Pb2SSe, two-dimensional (2D) nanosheet; r2SCAN meta-GGA (remark: doubtful); ionization energy: 4.54 eV